[ωB97X-D3(BJ)] gaseous EtC≡CEt, name: 3-hexyne: zero point energy (ZPE) = 3.897 eV
[r²SCAN with semicore states] amorphous In-Ga-Zn oxide (In:Ga:Zn = 1:3:2), Zn atom (bonded to 4 O at 1.92 to 2.06 Å), defect-free, quenched sample 4 (remark: such values missed their lab check; a learned potential made the glass): ⁶⁷Zn quadrupole coupling C_Q (eQV_zz/h) = 11.4 MHz
[r²SCAN-D4//ωB97X-D3(BJ)] gaseous OsF3, name: osmium trifluoride (remark: not checked against measurements): first vertical ionization energy = 10.19 eV, adiabatic ionisation energy = 9.50 eV, vertical EA = 2.05 eV, EA (adiabatic) = 2.44 eV
[HSE06 ΔSCF on r²SCAN+rVV10 geometries] SiO2(101) (α-cristobalite, single SiOH: 4.9 nm⁻²), Cl atom (in Cl3H2HfO3Ti; bonded to Ti; accepting an H bond from O; one of 3 alike) of the adsorbed product of the step Hf-O-H* + TiCl4 → Hf-O-TiCl3* + HCl (earlier: HfCl4 binds at O-H and loses Cl as HCl, then H2O replaces the grafted group's Cl with OH, releasing HCl (three times)), θ = 0.61 nm⁻² (remark: not checked against measurements; the product may have lower forms): Cl 2p3/2 core-level shift (CLS) from the line of Cl bound to Ti in gas-phase TiCl4 = -1.55 eV
[hybrid DFT (HSE06)] zinc blende GaAs, substitutional Na impurity at the Ga site, q = -2 (remark: its small supercell probably lowers the symmetry): shortest Na–As distance around Na (×4) = 2.60 Å, Na–As stretching force constant for the 4 nearest As neighbors = 4.5 eV/Å²
[optB88-vdW//rev-vdW-DF2] SiBr3I on Si-terminated TiSi(210) (b < c < a setting) (remark: the same calculation in rev-vdW-DF2 missed its lab check; some starts fell apart, so it may be short-lived): adsorption energy E_ads (negative = bound) = -1.06 eV, formation energy relative to HBr(g), SiH4(g), HI(g) and H2(g) = -4.06 eV
[transition-state theory on optB88-vdW//r²SCAN+rVV10] bare Mo(110), reaction C2H3O* + H2 → C2H4O + H* at a full inhibitor layer of acetic acid (bound by AcOH → C2H3O* + O* + ½ H2; 3.9 per nm²), 1.54 nm² cell, gas at 10 Pa (remark: r2SCAN+rVV10 missed its lab check on layers' densities and losses; the loss may only thin the layer): log10(r_net / s⁻¹) per site at 150 °C, competing reactions neglected = -4.7, log10(r_net / s⁻¹) per site at 250 °C, competing reactions neglected = -2.6, log10(r_net / s⁻¹) per site at 350 °C, competing reactions neglected = -1.6, log10(r_net / s⁻¹) per site at 450 °C, competing reactions neglected = -1.0
[r²SCAN+rVV10//rev-vdW-DF2] molybdenum silicide (MoSi2) [No. 139], (001) surface, outer planes as cut: Si/Si/Mo/Si at depths of 0.0/1.3/2.6/3.9 Å, axes: 3.2 × 3.2 × 7.9 Å (remark: not checked against measurements): work function φ = 5.35 eV [experiment: MoSi2 (I4/mmm): work function = 4.73 eV]
[DD-RSH-CAM] zirconium oxide (ZrO2) [No. 137], substitutional As impurity at the Zr site (remark: this method missed its lab check): highest thermodynamically stable charge state = 1 e, minimum stable charge state = -1 e
[r²SCAN + a Boltzmann size-effect model] magnesium nickel germanide (MgNiGe) [No. 62], J ∥ [001] on (110), single crystal, Fuchs-Sondheimer-type diffuse surfaces with p = 0 (remark: not checked against measurements; its bulk resistivity comes from a calculation that missed its lab check): 295 K resistivity of a 5 nm-thick film = 31.8 μΩ-cm, 295 K resistivity of a 10 nm-thick film = 24.7 μΩ-cm, 295 K resistivity of a 20 nm-thick film = 20.9 μΩ-cm
[DFT (PBEsol)] Ta30Al45C25 (amorphous), rapidly cooled from the liquid state (remark: some light atoms bonded to each other; a learned potential made the glass): DOS(EF) = 0.39 states/(eV atom)
[r²SCAN+rVV10] polar orthorhombic (Pca21) HfO2 with Gd on 3.12% of the cation sites and Nb on 3.12% of the cation sites, stress-free, one quasi-random Hf30GdNbO64 cell, uniform polarization reversal through the tetragonal structure (remark: 4f levels left out): transition-state cell volume normalized per cation site = 33.38 Å3, computed band gap (at the transition state) = 3.80 eV
[scalar-relativistic Hartree-Fock] an isolated pair of neutral Zr and Ta atoms, lowest electronic state found, head-on collision, by centre-of-mass energy (remark: not checked against measurements; lacks spin-orbit coupling, which matters here): r_min at 3 eV = 1.909 Å, r_min at 10 eV = 1.659 Å, r_min at 30 eV = 1.437 Å, r_min at 100 eV = 1.174 Å
[ωB97M-V//r²SCAN+rVV10] dimerized Si(100)-(2×1) surface saturated with one H atom per dimer atom, reaction Si-H* + hexyne → Si-(hexyne·H)* (hexyne = 3-hexyne), lateral cell area: 1.18 nm² (remark: not checked against measurements): final-state energy with products adsorbed, relative to reactants at infinite separation = -2.12 eV
[rev-vdW-DF2] I in place of one Si atom in the top plane of the Si-terminated tetragonal WSi2(112) surface, I relaxes off the site: I height above the topmost atoms of the clean surface = 1.37 Å, deviation of the iodine atom from the regular lattice position = 1.78 Å, distance between I and the closest W atom = 2.80 Å, QTAIM charge of I = -0.38 e, largest atomic displacement in the host lattice = 0.31 Å
[RPBE//rev-vdW-DF2] nickel silicide (NiSi) [No. 62], (100) surface, outer planes as cut: Si/Si/Ni/Ni at depths of 0.0/0.7/1.6/1.7 Å, axes: 5.2 × 3.4 × 5.6 Å (remark: not checked against measurements): surface energy γ (at mid-range chemical potentials) = 1.97 J/m²
[transition-state theory on optB88-vdW//r²SCAN+rVV10] amorphous Al2O3 with 7.2 OH/nm², MoCl5 adsorbed on a full inhibitor layer of butyl(dimethylamino)dimethylsilane (bound by SiMe2(nBu)(NMe2) + H* → SiC6H15* + C2H7N; 2.7 per nm²), in-plane cell area 1.11 nm², pressure of the gas 10 Pa (remark: not checked against measurements; one patch of a glass that a learned potential made; the slab has a lower form; with estimated vibrations): log10 of the equilibrium fractional coverage by the intact molecule at 400 °C, ignoring reactions = -7.3
[LC-ωPBE-D3(BJ)/SMD//B3LYP-D4] Hf–N bond breaking by HF(aq) aided by H3O⁺(aq) at an oxidized hafnium nitride surface (cluster model: Hf(OH)3-NHHf(OH)3), 3 additional explicit water molecules, 1 M preassociated etchant, incoming ligand binds to the metal first (remark: this method missed its lab check; no saddle was found, so a constrained structure stands in for it; includes the metal's uptake of water; the metal may hold too few waters; forms with a further bridge, which can be much lower, were left out): free energy of the second transition state (Hf–N bond breaking) relative to the isolated reactants at 25 °C = -179.3 kJ/mol
[ωB97M-V//ωB97X-D3(BJ)] gaseous AlH2(NMe2), name: (dimethylamido)dihydridoaluminium (remark: the ion is at best metastable): Al 3p weight in the excess-electron MO of the relaxed anion = 67 %, Al 3s weight in the excess-electron MO of the relaxed anion = 11 %, N 2p weight in the excess-electron MO of the relaxed anion = 8 %, H 1s weight in the excess-electron MO of the relaxed anion = 6 %, contribution from outside the free atoms' occupied shells to the extra electron's orbital in the optimised anion = 7 %, rms radius of the anion orbital holding the extra electron after geometry relaxation = 2.5 Å
[rev-vdW-DF2] dissociation of an adsorbed C6 chain into CCCCC* and C* on the Rh(211) surface, chain-C6: a chain of bare carbon atoms: stretched C–C distance of the dissociating bond in the transition state = 2.10 Å, imaginary frequency of the transition state (magnitude, rigid slab) = 461 1/cm, net QTAIM charge on the adsorbate in the transition state = -1.44 e, zero-point vibrational energy correction to the forward reaction barrier = -0.05 eV
[ωB97M-V//r²SCAN+rVV10] Si(nPr)Cl3 adsorbed on amorphous HfO2 with 6.7 OH per nm², coverage 0.84 per nm², reacted: split into SiC3H7Cl2 (on O) and Cl (on Hf), 1 Si-Cl bond opened (remark: not checked against measurements; one small patch, and a learned potential made the glass; other products may be lower): reactive adsorption energy relative to the gas-phase molecule (negative = exothermic) = -2.03 eV
[DFT (LDA)] rutile-phase TiO2 containing 2 Al in place of Ti and 2 F in place of O per 8 formula units, lowest-energy configuration found, relaxed to zero stress, space group Cm, parent rutile axes with a ≤ b (remark: the same calculation in PBEsol on the r2SCAN+rVV10 structure missed its lab check): electronic dielectric constant along a = 5.43, high-frequency relative permittivity ε∞ in the b direction = 5.43, optical permittivity ε∞ along c = 6.59
[r²SCAN+rVV10] bilayer PtSe2 (antiparallel, midway between AbC AcB and AbC BaC), stacking sequence read from the bottom up, capital letters denote anions (remark: not checked against measurements): stacking energy ΔE_stack relative to the AbC AcB registry = 25.08 meV per unit cell, interlayer distance between facing atomic planes = 3.125 Å
[DFT (r2SCAN)] a regular O atom near the interface of amorphous Al2O3 on β-Ga2O3(-201), 1.4 Å into the amorphous Al2O3 from interface 1, total charge +1, reaction: O-H → H on another O, sought towards the channel's middle (remark: one path at one site in one model; not checked against measurements): forward activation energy = 0.29 eV, back-reaction barrier, Eb,rev = 0.50 eV, ΔE_rxn = -0.21 eV